DFT results

We ran PET-OMat-S (machine-learned potential) on Al₂NiPtIr₂ [P4mm] and found that its bulk modulus is 218 GPa.

We ran DFT (PBEsol) on GaKGeSeS₃ [P1] and found that its calculated band gap is 2.37 eV.